Simulation summary

When rhombohedral PbSi4C5 (R3m, #160) (+1% strain applied along the [0001] axis) is calculated with PBE+D3, the strain energy is 1.568 meV/atom and the applied uniaxial stress (σ > 0 for tension) is 4.179 GPa.
When trigonal Ga5AlN5P (P3m1, #156) (under biaxial strain of +4.5% in the (0001) plane) is calculated with WC, the electronic DOS in a window of about ±0.4 eV centered on the Fermi energy is 0.041 states/eV per atom.